{"formula": "W₂Si₂N₅", "sg": "P3m1", "xc": "PBE", "E_form [eV per atom]": -0.71}